{"compound": "Li6NBr3", "space_group": "No. 164", "method": "r2SCAN", "calculated energy band gap [eV]": 2.6}
{"compound": "BaRa3F8", "space_group": "No. 221", "method": "SCAN", "calculated energy band gap [eV]": 6.6}